| Crystal | Symmetry | Method | Remark | Heat of formation [eV per atom] | lab value |
|---|---|---|---|---|---|
| tetragonal SrAu2ZnSn | I-4m2 | DFT (PBEsol) | - | -0.52 | - |
| orthorhombic Sc4NiPt3Pd4Zn2Cd2 | Fmm2 | MACE-MPA-0 (machine-learned potential) | - | -0.77 | - |
| rhombohedral Pt6Al5In3Si | R3 | MACE-MPA-0 (machine-learned potential) | - | -0.70 | - |
| Zn2SiO4 | I-42m | DFT (PBEsol) | - | -2.09 | Zn2SiO4 (willemite, R-3): formation enthalpy -1636.5 kJ/mol (298 K) |
| In2PAs | P4/mmm | PBEsol+D3(BJ) | doubtful: it includes the strain energy of another functional's geometry | -0.04 | - |
| orthorhombic PbCaZnS3 | Cmcm | DFT (r2SCAN) | - | -1.28 | - |
| tetragonal MnNi2 | I41/amd | MACE-MPA-0 (machine-learned potential) | - | -0.09 | - |
| Mg2AgInS4 | Cm | hybrid DFT (HSE06) | - | -1.05 | - |
| orthorhombic Re3Fe3AlGa | Fmmm | optPBE-vdW | doubtful: it includes the strain energy of another functional's geometry | 0.07 | - |
| tetragonal SnGe2Si5 | P-42m | hybrid DFT (HSE06) | doubtful: it includes the strain energy of another functional's geometry | 0.08 | - |
| hexagonal Ti4C2GeSn | P-6m2 | DFT (PBEsol) | - | -0.87 | - |
| trigonal BaRhO6I | P312 | mBEEF | doubtful: it includes the strain energy of another functional's geometry | -1.48 | - |